Computed values

compound & space group & theory & calculated band gap [eV] \\
\hline
Ti2TaMo2 & R-3m & DFT-r2SCAN & 0.00 \\